DFT results

[r²SCAN] Al1 Hf1 In1 Y1 (space group P4mm): density of electronic states g(E) within roughly 0.2 eV on either side of the Fermi level = 0.815 states/eV per atom
[r²SCAN] Nb1 Ru4 Ti3 (space group Pmmm): E_form = -0.70 eV per atom
[HSE] Li1 Na1 O4 Te1 (space group I4̄), [110] axis strained uniaxially by +0.8%: theoretical minimum direct band gap = 5.032 eV, E(ε) − E(0) = 0.077 meV per atom, uniaxial normal stress (compression negative) = 0.192 GPa
[HSE] As1 Mg2 P7 (space group P1), (001) plane strained biaxially by -2%: lowest q = 0 optical phonon frequency ν_opt (minus sign if imaginary) = 124.0 cm^-1
[vdW-DF3-opt1] Br5 Cs2 S1 Ta1 (space group I4mm): theoretical energy gap = 1.73 eV
[HSEsol] Ca2 O3 Ta1 (space group C2/m), lattice parameters set to Ca₂VO₃ values (remark: doubtful: a missing or small moment may come from starting with too little spin, or none): density of electronic states g(E) within roughly 0.4 eV on either side of the Fermi level = 0.222 states/eV per atom
[GW (G₀W₀@HSE06)] Ga2 Mg3 O6 (space group R3m), -2.4% biaxial (0001) strain at constant perpendicular cell length: theoretical minimum direct band gap = 5.695 eV
[r²SCANh] Cl6 Mg1 Zn2 (space group C2/m): theoretical energy gap = 5.92 eV